Compound  Symmetry  Case  Method  Result
ThZrSb  I4/mmm, tetragonal  -  PBEsol  product λ⟨ω²⟩ of EPC constant and mean square phonon frequency 71 meV²; logarithmic average phonon frequency ω_log 12.5 meV
HgZnCl4  P-42c  -  HSE06+D3  computed smallest direct gap 3.86 eV; calculated density 4.23 g cm⁻³; formation energy ΔEcp relative to the most competing phases 36 meV atom⁻¹
Ba₂AgS₂I₂  I4/mmm, tetragonal  -  r2SCAN  Drude plasma frequency calculated with r2SCAN 2.43 eV; 300 K resistivity of 8-nm-wide square nanowires calculated with the r²SCAN functional 40.2 micro-ohm cm; Ziman resistivity ρe-ph at T = 77 K (r²SCAN) 5.59 micro-ohm cm; phonon-limited temperature coefficient of resistivity α (300 K) 0.39 % per K; Drude mean free time of electrons at 300 K from the r2SCAN functional 17.5 fs; resistivity ratio of the least conductive to the most conductive direction at the r2SCAN level 636.15
SrSnGeSe4  Ama2  -  r2SCAN+rVV10  E_f -0.9 eV/atom
AuSb₄  R3̄m, rhombohedral  -  r2SCAN  E_f 0.0 eV/atom
3R-molybdenum(IV) selenide  -  -  derived from perturbation theory for the dielectric response (r2SCAN)  largest principal refractive index 4.01; average Mo BEC -1.33 e
KBa3Bi4O12  R-3m  -  r2SCAN  net magnetization 0.0 μB/atom
AcTaO₄  Cmc2₁, orthorhombic  NSP calculation  r2SCAN  E_f -3.5 eV/atom